{"compound": "Y3FeO6", "space_group": "Cmc21", "system": "(110) surface", "method": "DFT (r2SCAN)", "valence band maximum below the vacuum level [eV]": 4.71}